DFT results

compound, symmetry, functional, result
K3TaSe2S2, "Fmm2, #42", r²SCAN+rVV10, NN Ta–S separation 2.26 angstrom; NN Ta–Se separation 2.43 angstrom; NN K–S separation 3.13 angstrom
HfGa2, "Cmmm, #65", DFT (r2SCAN), nearest-neighbour Ga–Ga distance 2.69 angstrom; NN Hf–Ga separation 2.75 angstrom
V2Al3, "P4/m, #83", DFT (r2SCAN), nearest-neighbour Al–Al distance 2.59 angstrom; NN V–Al separation 2.61 angstrom
VCrNi6, "Pmm2, #25", DFT (r2SCAN), nearest-neighbour Ni–Ni distance 2.46 angstrom; NN Cr–Ni separation 2.47 angstrom; NN V–Ni separation 2.47 angstrom
Zr5Mn4Au, P4/mmm, DFT (r2SCAN), NN Zr–Mn separation 2.92 angstrom; NN Zr–Au separation 3.00 angstrom
Ti3Nb2Mo3, Immm, DFT (r2SCAN), NN Ti–Mo separation 2.60 angstrom; NN Nb–Mo separation 2.62 angstrom
VCr2Pt9, "P4/mmm, #123", DFT (r2SCAN), NN Cr–Pt separation 2.73 angstrom; nearest-neighbour Pt–Pt distance 2.73 angstrom; NN V–Pt separation 2.73 angstrom
Ca2ZnN, "Cmcm, #63", DFT (r2SCAN), NN Ca–N separation 2.38 angstrom; nearest-neighbour Zn–Zn distance 2.63 angstrom
K2Yb2BiSb, "P4mm, #99", r²SCAN+rVV10, NN Yb–Sb separation 3.13 angstrom; NN Yb–Bi separation 3.18 angstrom; NN K–Bi separation 3.56 angstrom; NN K–Sb separation 3.57 angstrom
Ni2In2Ga, Immm, DFT (r2SCAN), NN Ni–Ga separation 2.36 angstrom; NN Ni–In separation 2.75 angstrom
ZrAg3In, "Cmcm, #63", DFT (r2SCAN), nearest-neighbour Ag–Ag distance 2.83 angstrom; NN Ag–In separation 2.93 angstrom; NN Zr–Ag separation 2.93 angstrom
HgScTc2O8, P-3m1, r²SCAN+rVV10, NN Tc–O separation 1.69 angstrom; NN Sc–O separation 2.08 angstrom; NN Hg–O separation 3.10 angstrom
CuTeF6, "Cc, #9", r²SCAN+U, NN Cu–F separation 1.83 angstrom; NN Te–F separation 1.89 angstrom
Ca2MnNi3Ge4, P-4m2, DFT (r2SCAN), NN Ni–Ge separation 2.38 angstrom; NN Mn–Ge separation 2.48 angstrom; NN Ca–Ge separation 3.10 angstrom
Sr2Rh4Ga3Sn, "P-4m2, #115", DFT (r2SCAN), NN Rh–Ga separation 2.50 angstrom; NN Rh–Sn separation 2.59 angstrom; NN Sr–Rh separation 3.24 angstrom
Cs2NaNpF6, "Fm-3m, #225", DFT (r2SCAN), NN Na–F separation 2.31 angstrom; NN Np–F separation 2.31 angstrom; NN Cs–F separation 3.26 angstrom
Au6Zn5Sn, P2/m, DFT (r2SCAN), NN Au–Zn separation 2.68 angstrom; NN Au–Sn separation 2.88 angstrom
C7H8O, "P2_1, #4", r²SCAN+rVV10, NN H–O separation 0.99 angstrom; NN C–H separation 1.08 angstrom; nearest-neighbour C–C distance 1.39 angstrom
CuInSeS, "R3m, #160", DFT (r2SCAN), NN Cu–S separation 2.33 angstrom; NN Cu–Se separation 2.40 angstrom; NN In–Se separation 2.53 angstrom
MgMn2WO6, "P2_1/c, #14", r²SCAN+U, NN W–O separation 1.91 angstrom; NN Mg–O separation 2.04 angstrom; NN Mn–O separation 2.12 angstrom
VMo5Al2, P-4m2, DFT (r2SCAN), NN V–Mo separation 2.44 angstrom; nearest-neighbour Mo–Mo distance 2.46 angstrom; NN Mo–Al separation 2.72 angstrom
Rb2CeNp2S6, "C2/m, #12", r²SCAN+rVV10, NN Ce–S separation 2.77 angstrom; NN Np–S separation 2.78 angstrom; NN Rb–S separation 3.36 angstrom
Mg3Cr2O8, "C222_1, #20", r²SCAN+U, NN Cr–O separation 1.68 angstrom; NN Mg–O separation 2.01 angstrom
Mg3Cu8In, "P3m1, #156", DFT (r2SCAN), nearest-neighbour Cu–Cu distance 2.43 angstrom; NN Mg–Cu separation 2.84 angstrom; NN Cu–In separation 2.88 angstrom